Calculated properties

HSE06+rVV10 on r²SCAN+rVV10 geometries run on one manganese atom on a free-standing, defect-free hexagonal BN monolayer (remark: the same calculation in r2SCAN+rVV10 missed its lab check) finished: −ΔE_ads at the most stable site, relative to the free atom = 0.18 eV, ETS − E_free atom for penetration through the sheet = 7.13 eV
HSE06+rVV10 on r²SCAN+rVV10 geometries run on one Re atom on free-standing graphene with a trivacancy (remark: the same calculation in r2SCAN+rVV10 missed its lab check; a second code binds it more weakly) finished: −ΔE_ads at the most stable site, relative to the free atom = 9.32 eV, ETS − E_free atom for penetration through the sheet = -9.19 eV
r²SCAN+rVV10 run on one Pd atom on free-standing monolayer 1H-MoS2 with a vacancy of one Mo and all its six S neighbours (remark: this method missed its lab check; the empty opening is metastable) finished: −ΔE_ads at the most stable site, relative to the free atom = 5.75 eV, adsorption energy at the most stable site relative to bulk Pd, negative if more stable than the bulk = -1.31 eV, energy change from an adatom on the pristine sheet to the most stable site = -3.10 eV
rev-vdW-DF2 on r²SCAN+rVV10 geometries run on individual Sb atom on a free-standing 1H-MoTe2 monolayer in which O occupies one Te site of the upper Te plane (remark: the same calculation in r2SCAN+rVV10 missed its lab check) finished: −ΔE_ads at the most stable site, relative to the free atom = 0.57 eV, ETS − E_free atom for penetration through the sheet = 1.74 eV, energy change from an adatom on the pristine sheet to the most stable site = 0.00 eV, transition-state energy for passing through the sheet, relative to an adatom on the pristine sheet = 2.32 eV